According to PBEsol on HSE06 geometries, an interstitial C atom next to substitutional As (C_{i}–As_{Si}) in Si-I (charge 0, spin 1/2, about Cs symmetry, nucleus: Si with 3 Si at 2.31 to 2.37 Å and 1 As at 2.34 Å, 3.36 Å from the atom with the most spin, mean of 2 alike) (remark: sensitive to the k-mesh; the isotropic part lacks core polarization) has an isotropic hyperfine constant a(²⁹Si) of -34.0 MHz and a ²⁹Si anisotropic hyperfine parameter b (with A∥ = a + 2b) of -3.54 MHz.